First-principles data

## F$_6$Na$_2$Pt (P321, No. 150), holes
r2SCAN + spin-orbit coupling results
remark: The holes are so heavy that they may hop rather than move in bands, which the calculation assumes
thermoelectric power (TEP) at 900 K with doping of 1e+18 per cubic centimetre: 818 uV/K
thermoelectric power (TEP) at 900 K with doping of 1e+19 per cubic centimetre: 621 uV/K
thermoelectric power (TEP) at 900 K with doping of 1e+20 per cubic centimetre: 422 uV/K
thermoelectric power (TEP) at 900 K with doping of 1e+21 per cubic centimetre: 218 uV/K

## AlF$_6$Ga (R$\bar{3}$, No. 148), electrons
r2SCAN + spin-orbit coupling results
thermoelectric power (TEP) at 900 K with doping of 1e+18 per cubic centimetre: -567 uV/K
thermoelectric power (TEP) at 900 K with doping of 1e+19 per cubic centimetre: -369 uV/K
thermoelectric power (TEP) at 900 K with doping of 1e+20 per cubic centimetre: -183 uV/K

## Y2Ge2O7 (C2/m), holes
r2SCAN + spin-orbit coupling results
thermoelectric power (TEP) at 900 K with doping of 1e+18 per cubic centimetre: 843 uV/K
thermoelectric power (TEP) at 900 K with doping of 1e+19 per cubic centimetre: 645 uV/K
thermoelectric power (TEP) at 900 K with doping of 1e+20 per cubic centimetre: 447 uV/K
thermoelectric power (TEP) at 900 K with doping of 1e+21 per cubic centimetre: 251 uV/K

## ZrAl8C7 (R-3m), holes
r2SCAN + spin-orbit coupling results
remark: The undoped crystal's own electrons and holes change the coefficient by 10 μV/K or more up to 10²⁰ per cm³ at 300 K, up to 10²¹ at 600 K and up to 10²¹ at 900 K, and the second set's often at heavier doping and lower temperature too. Those values, of which some even have their sign reversed, hang on the overlap, and on giving electrons and holes the same relaxation time. r2SCAN can close a real gap. HSE06 gives these bands a gap of 0.30 eV
thermoelectric power (TEP) at 900 K with doping of 1e+18 per cubic centimetre: -60 uV/K
thermoelectric power (TEP) at 900 K with doping of 1e+19 per cubic centimetre: -59 uV/K
thermoelectric power (TEP) at 900 K with doping of 1e+20 per cubic centimetre: -48 uV/K
thermoelectric power (TEP) at 900 K with doping of 1e+21 per cubic centimetre: 72 uV/K

## Cu$_2$La$_2$O$_2$SeTe (P4mm, No. 99), electrons
r2SCAN + spin-orbit coupling results
thermoelectric power (TEP) at 900 K with doping of 1e+18 per cubic centimetre: -629 uV/K
thermoelectric power (TEP) at 900 K with doping of 1e+19 per cubic centimetre: -432 uV/K
thermoelectric power (TEP) at 900 K with doping of 1e+20 per cubic centimetre: -247 uV/K
thermoelectric power (TEP) at 900 K with doping of 1e+21 per cubic centimetre: -130 uV/K

## Ca$_3$S$_2$Te (P$\bar{3}$m1, No. 164), holes
HSE06 + spin-orbit coupling results
thermoelectric power (TEP) at 900 K with doping of 1e+18 per cubic centimetre: 574 uV/K
thermoelectric power (TEP) at 900 K with doping of 1e+19 per cubic centimetre: 376 uV/K
thermoelectric power (TEP) at 900 K with doping of 1e+20 per cubic centimetre: 184 uV/K
thermoelectric power (TEP) at 900 K with doping of 1e+21 per cubic centimetre: 65 uV/K

## MgN$_4$Sr$_2$W (Pmmn, No. 59), holes
HSE06 + spin-orbit coupling results
thermoelectric power (TEP) at 900 K with doping of 1e+18 per cubic centimetre: 806 uV/K
thermoelectric power (TEP) at 900 K with doping of 1e+19 per cubic centimetre: 608 uV/K
thermoelectric power (TEP) at 900 K with doping of 1e+20 per cubic centimetre: 410 uV/K
thermoelectric power (TEP) at 900 K with doping of 1e+21 per cubic centimetre: 219 uV/K

## C$_4$H$_7$N$_8$NaO$_3$ (P$\bar{1}$, No. 2), electrons
HSE06 + spin-orbit coupling results
thermoelectric power (TEP) at 900 K with doping of 1e+18 per cubic centimetre: -761 uV/K
thermoelectric power (TEP) at 900 K with doping of 1e+19 per cubic centimetre: -563 uV/K
thermoelectric power (TEP) at 900 K with doping of 1e+20 per cubic centimetre: -364 uV/K
thermoelectric power (TEP) at 900 K with doping of 1e+21 per cubic centimetre: -166 uV/K

## As$_5$ITe$_7$ (Cm, No. 8), electrons
HSE06 + spin-orbit coupling results
thermoelectric power (TEP) at 900 K with doping of 1e+18 per cubic centimetre: -256 uV/K
thermoelectric power (TEP) at 900 K with doping of 1e+19 per cubic centimetre: -352 uV/K
thermoelectric power (TEP) at 900 K with doping of 1e+20 per cubic centimetre: -226 uV/K
thermoelectric power (TEP) at 900 K with doping of 1e+21 per cubic centimetre: -74 uV/K

## CFN$_2$Y (P2$_1$/m, No. 11), electrons
r2SCAN + spin-orbit coupling results
thermoelectric power (TEP) at 900 K with doping of 1e+18 per cubic centimetre: -674 uV/K
thermoelectric power (TEP) at 900 K with doping of 1e+19 per cubic centimetre: -476 uV/K
thermoelectric power (TEP) at 900 K with doping of 1e+20 per cubic centimetre: -280 uV/K
thermoelectric power (TEP) at 900 K with doping of 1e+21 per cubic centimetre: -104 uV/K

## O$_7$Pt$_2$Sc$_2$ (Fd$\bar{3}$m, No. 227), holes
r2SCAN + spin-orbit coupling results
thermoelectric power (TEP) at 900 K with doping of 1e+18 per cubic centimetre: 837 uV/K
thermoelectric power (TEP) at 900 K with doping of 1e+19 per cubic centimetre: 639 uV/K
thermoelectric power (TEP) at 900 K with doping of 1e+20 per cubic centimetre: 440 uV/K
thermoelectric power (TEP) at 900 K with doping of 1e+21 per cubic centimetre: 241 uV/K

## IrScSi (Pnma, No. 62), electrons
HSE06 + spin-orbit coupling results
thermoelectric power (TEP) at 900 K with doping of 1e+18 per cubic centimetre: 2 uV/K
thermoelectric power (TEP) at 900 K with doping of 1e+19 per cubic centimetre: 1 uV/K
thermoelectric power (TEP) at 900 K with doping of 1e+20 per cubic centimetre: -6 uV/K
thermoelectric power (TEP) at 900 K with doping of 1e+21 per cubic centimetre: -63 uV/K